amorphous ternary oxide containing indium and zinc in a mole ratio of 2 to 1, O atom (neighbours In at 2.11 Å (which has 5 O), In at 2.13 Å (5 O), In at 2.14 Å (5 O), Zn at 2.29 Å (3 O); 3.41 Å from the defect) at an O vacancy holding one H (charge -1; as H on metal; the missing O was bonded to 4 In; nearest metals In at 1.7 Å, In at 2.4 Å, In at 2.5 Å, In at 2.5 Å and Zn at 2.8 Å) by DFT (r2SCAN) (remark: not checked against measurements; a learned potential made the glass; it may ionize in a larger cell; metals trap two of the electrons, and in HSE06 such forms are almost never as stable as charge +1; includes a lasting rearrangement of the glass; without the cell's charged background, about 0.2 eV higher per unit of positive charge; with the core hole its sign may differ) => initial-state O 1s core-level binding energy shift relative to the O average in the defect-free film 0.25 eV, O 1s BE shift (initial state only, same atom, defective minus pristine) 0.51 eV
amorphous multicomponent oxide with In, Ga and Zn cations in a mole ratio of 1:3:6, O atom (bonded to 1 Ga and 3 Zn; 3.35 Å from the defect) at an O vacancy (charge +2; the missing O was bonded to 1 In and 3 Zn; nearest metals Zn at 2.0 Å, Zn at 2.0 Å, In at 2.4 Å, Zn at 2.5 Å and Zn at 2.9 Å) by DFT (r2SCAN) (remark: not checked against measurements; a learned potential made the glass; without the cell's charged background, about 0.2 eV higher per unit of positive charge; with the core hole its sign may differ) => initial-state O 1s core-level binding energy shift relative to the O average in the defect-free film 0.61 eV, O 1s BE shift (initial state only, same atom, defective minus pristine) 0.51 eV
amorphous ternary oxide containing indium and zinc in a mole ratio of 1 to 5, O atom (bonded to 4 Zn; 2.98 Å from the defect) at interstitial H (charge +1; as a hydroxyl; nearest metals Zn at 2.2 Å, Zn at 2.4 Å, Zn at 2.4 Å, Zn at 2.7 Å and In at 2.7 Å) by DFT (r2SCAN) (remark: not checked against measurements; a learned potential made the glass; includes a lasting rearrangement of the glass; without the cell's charged background, about 0.2 eV higher per unit of positive charge; with the core hole its sign may differ) => initial-state O 1s core-level binding energy shift relative to the O average in the defect-free film 0.36 eV, O 1s BE shift (initial state only, same atom, defective minus pristine) 0.31 eV
amorphous In-Ga-Zn oxide (In:Ga:Zn = 4:2:3), O atom (bonded to 1 In and 2 Ga; 2.60 Å from the defect) at an O vacancy with one H 3.7 Å away (charge -1; as H on metal; the missing O was bonded to 1 In, 1 Ga and 2 Zn; the metals nearest to the vacant site are Zn at 1.6 Å, In at 2.0 Å, In at 2.2 Å, Zn at 2.3 Å and Ga at 3.0 Å) by DFT (r2SCAN) (remark: not checked against measurements; a learned potential made the glass; it may ionize in a larger cell; metals trap two of the electrons, and in HSE06 such forms are almost never as stable as charge +1; without the cell's charged background, about 0.2 eV higher per unit of positive charge; with the core hole its sign may differ) => initial-state O 1s core-level binding energy shift relative to the O average in the defect-free film 0.24 eV, O 1s BE shift (initial state only, same atom, defective minus pristine) -0.17 eV
amorphous multicomponent oxide with In, Ga and Zn cations in a mole ratio of 3:2:1, O atom (bonded to 3 In and 1 Ga; 2.64 Å from the defect) at interstitial H (charge +1; as a hydroxyl; nearest metals Ga at 2.5 Å, In at 2.6 Å, Ga at 2.6 Å, In at 2.7 Å and In at 2.8 Å) by DFT (r2SCAN) (remark: not checked against measurements; a learned potential made the glass; without the cell's charged background, about 0.2 eV higher per unit of positive charge; with the core hole its sign may differ) => initial-state O 1s core-level binding energy shift relative to the O average in the defect-free film 0.52 eV, O 1s BE shift (initial state only, same atom, defective minus pristine) 0.15 eV
amorphous ternary oxide containing indium and gallium in a mole ratio of 1 to 1, O atom (bonded to 1 In and 2 Ga; 2.85 Å from the defect) at an O vacancy holding one H (charge -1; as H on metal; the missing O was bonded to 2 In and 1 Ga; nearest metals Ga at 1.9 Å, In at 2.3 Å, In at 2.5 Å, In at 3.6 Å and Ga at 3.7 Å) by DFT (r2SCAN) (remark: not checked against measurements; a learned potential made the glass; it may ionize in a larger cell; metals trap two of the electrons, and in HSE06 such forms are almost never as stable as charge +1; without the cell's charged background, about 0.2 eV higher per unit of positive charge; with the core hole its sign may differ) => initial-state O 1s core-level binding energy shift relative to the O average in the defect-free film 0.41 eV, O 1s BE shift (initial state only, same atom, defective minus pristine) -0.03 eV
amorphous ternary oxide containing indium and zinc in a mole ratio of 1 to 2, O atom (bonded to 2 In and 2 Zn; 3.35 Å from the defect) at an O vacancy holding one H (charge -1; as H on metal; the missing O was bonded to 4 Zn; nearest metals Zn at 1.8 Å, Zn at 1.8 Å, Zn at 2.0 Å, Zn at 2.1 Å and Zn at 2.9 Å) by DFT (r2SCAN) (remark: not checked against measurements; a learned potential made the glass; it may ionize in a larger cell; metals trap two of the electrons, and in HSE06 such forms are almost never as stable as charge +1; without the cell's charged background, about 0.2 eV higher per unit of positive charge; with the core hole its sign may differ) => initial-state O 1s core-level binding energy shift relative to the O average in the defect-free film 0.11 eV, O 1s BE shift (initial state only, same atom, defective minus pristine) 0.03 eV
amorphous Ga-Zn oxide (Ga:Zn = 1:5), O atom (neighbours Ga at 1.84 Å (which has 4 O), Zn at 1.90 Å (3 O), Zn at 1.95 Å (4 O); 2.86 Å from the defect) at an O vacancy (charge 0; the missing O was bonded to 4 Zn; nearest metals Zn at 1.6 Å, Zn at 1.7 Å, Zn at 1.7 Å, Zn at 2.0 Å and Zn at 3.1 Å) by DFT (r2SCAN) (remark: not checked against measurements; a learned potential made the glass; with the core hole its sign may differ) => initial-state O 1s core-level binding energy shift relative to the O average in the defect-free film -0.10 eV, O 1s BE shift (initial state only, same atom, defective minus pristine) 0.15 eV
amorphous In-Ga oxide (In:Ga = 1:2), O atom (bonded to 1 In and 2 Ga; to 1 In and 3 Ga without the defect; 3.16 Å from the defect) at an O vacancy holding two H (charge +2; as one H on metal and a hydroxyl; the missing O was bonded to 2 Ga; nearest metals Ga at 1.8 Å, Ga at 2.0 Å, Ga at 2.7 Å, In at 3.3 Å and In at 3.5 Å) by DFT (r2SCAN) (remark: not checked against measurements; a learned potential made the glass; without the cell's charged background, about 0.2 eV higher per unit of positive charge; with the core hole its sign may differ) => initial-state O 1s core-level binding energy shift relative to the O average in the defect-free film 0.98 eV, O 1s BE shift (initial state only, same atom, defective minus pristine) 0.27 eV
amorphous multicomponent oxide with In, Ga and Zn cations in a mole ratio of 1:4:1, O atom (bonded to 2 In and 2 Ga; 3.54 Å from the defect) at an O vacancy (charge +2; the missing O was bonded to 3 Ga; nearest metals Ga at 2.4 Å, Ga at 2.8 Å, Ga at 2.9 Å, Ga at 3.2 Å and Ga at 3.3 Å) by DFT (r2SCAN) (remark: not checked against measurements; a learned potential made the glass; includes a lasting rearrangement of the glass; without the cell's charged background, about 0.2 eV higher per unit of positive charge; with the core hole its sign may differ) => initial-state O 1s core-level binding energy shift relative to the O average in the defect-free film -0.03 eV, O 1s BE shift (initial state only, same atom, defective minus pristine) -0.41 eV
amorphous ternary oxide containing indium and gallium in a mole ratio of 2 to 1, O atom (bonded to 3 In and 1 Ga; 2.49 Å from the defect) at an O vacancy (charge +2; the missing O was bonded to 4 In; nearest metals In at 1.8 Å, In at 2.3 Å, In at 2.5 Å, In at 2.8 Å and Ga at 3.5 Å) by DFT (r2SCAN) (remark: not checked against measurements; a learned potential made the glass; includes a lasting rearrangement of the glass; without the cell's charged background, about 0.2 eV higher per unit of positive charge; with the core hole its sign may differ) => initial-state O 1s core-level binding energy shift relative to the O average in the defect-free film 0.93 eV, O 1s BE shift (initial state only, same atom, defective minus pristine) 0.32 eV
amorphous ternary oxide containing indium and zinc in a mole ratio of 5 to 1, O atom (bonded to 3 In and 1 Zn; 2.34 Å from the defect) at an O vacancy holding two H (charge +2; as one H on metal and a hydroxyl; the missing O was bonded to 3 In; nearest metals In at 2.0 Å, In at 2.1 Å, In at 2.3 Å, Zn at 3.4 Å and In at 3.6 Å) by DFT (r2SCAN) (remark: not checked against measurements; a learned potential made the glass; without the cell's charged background, about 0.2 eV higher per unit of positive charge; with the core hole its sign may differ) => initial-state O 1s core-level binding energy shift relative to the O average in the defect-free film -0.10 eV, O 1s BE shift (initial state only, same atom, defective minus pristine) 0.23 eV
amorphous-phase In₂O₃, O atom (bonded to 3 In; to 4 In without the defect; 3.60 Å from the defect) at an O vacancy with one H 2.8 Å away (charge -1; as H on metal; the missing O was bonded to 4 In; the metals nearest to the vacant site are In at 1.8 Å, In at 2.1 Å, In at 2.1 Å, In at 2.6 Å and In at 3.7 Å) by DFT (r2SCAN) (remark: not checked against measurements; a learned potential made the glass; it may ionize in a larger cell; metals trap two of the electrons, and in HSE06 such forms are almost never as stable as charge +1; without the cell's charged background, about 0.2 eV higher per unit of positive charge; with the core hole its sign may differ) => initial-state O 1s core-level binding energy shift relative to the O average in the defect-free film 0.03 eV, O 1s BE shift (initial state only, same atom, defective minus pristine) 0.18 eV
amorphous Ga2O3, O atom (bonded to 3 Ga; 2.11 Å from the defect) at interstitial H (charge +1; as a hydroxyl; nearest metals Ga at 2.4 Å, Ga at 2.5 Å, Ga at 2.7 Å, Ga at 3.0 Å and Ga at 3.5 Å) by DFT (r2SCAN) (remark: not checked against measurements; a learned potential made the glass; includes a lasting rearrangement of the glass; without the cell's charged background, about 0.2 eV higher per unit of positive charge; with the core hole its sign may differ) => initial-state O 1s core-level binding energy shift relative to the O average in the defect-free film 0.09 eV, O 1s BE shift (initial state only, same atom, defective minus pristine) -0.21 eV
amorphous multicomponent oxide with In, Ga and Zn cations in a mole ratio of 5:1:6, O atom (bonded to 1 In and 3 Zn; 2.89 Å from the defect) at interstitial H (charge +1; as a hydroxyl; nearest metals In at 2.6 Å, Zn at 2.7 Å, In at 2.8 Å, In at 2.8 Å and Ga at 2.9 Å) by DFT (r2SCAN) (remark: not checked against measurements; a learned potential made the glass; without the cell's charged background, about 0.2 eV higher per unit of positive charge; with the core hole its sign may differ) => initial-state O 1s core-level binding energy shift relative to the O average in the defect-free film 0.26 eV, O 1s BE shift (initial state only, same atom, defective minus pristine) 0.03 eV
amorphous In-Ga-Zn oxide (In:Ga:Zn = 10:1:1), O atom (bonded to 1 In, 1 Ga and 1 Zn; to 2 In, 1 Ga and 1 Zn without the defect; 3.60 Å from the defect) at an O vacancy holding one H (charge +1; as H on metal; the missing O was bonded to 2 In and 1 Ga; nearest metals Ga at 2.0 Å, In at 2.3 Å, In at 2.7 Å, Zn at 3.7 Å and Ga at 3.8 Å) by DFT (r2SCAN) (remark: not checked against measurements; a learned potential made the glass; without the cell's charged background, about 0.2 eV higher per unit of positive charge; with the core hole its sign may differ) => initial-state O 1s core-level binding energy shift relative to the O average in the defect-free film 0.08 eV, O 1s BE shift (initial state only, same atom, defective minus pristine) -0.36 eV